Calculations on ZnNi2O4 (Cm) with r2SCAN+U yield an average atomic basin volume of zinc from Bader analysis of 9.8 Å3, an average atomic basin volume of nickel from Bader analysis of 7.9 Å3 and an average atomic basin volume of oxygen from Bader analysis of 10.9 Å3.
With r2SCAN+rVV10, we obtain for Cs2AgNbS4 (Fddd) an average atomic basin volume of cesium from Bader analysis of 39.1 Å3, an average atomic basin volume of silver from Bader analysis of 21.5 Å3, an average atomic basin volume of niobium from Bader analysis of 13.9 Å3 and an average atomic basin volume of sulfur from Bader analysis of 34.1 Å3.
With r2SCAN, we obtain for tetragonal Mg-Pd-Ag compound MgPd4Ag4 (I4/mmm, no. 139) an average atomic basin volume of magnesium from Bader analysis of 5.7 Å3, an average atomic basin volume of palladium from Bader analysis of 17.4 Å3 and an average atomic basin volume of silver from Bader analysis of 17.2 Å3.
With r2SCAN+rVV10, we obtain for orthorhombic Rb2LiBaBr5 (rubidium lithium barium bromide) (Cmc21, no. 36) an average atomic basin volume of rubidium from Bader analysis of 28.4 Å3, an average atomic basin volume of lithium from Bader analysis of 4.0 Å3, an average atomic basin volume of barium from Bader analysis of 28.5 Å3 and an average atomic basin volume of bromine from Bader analysis of 44.6 Å3.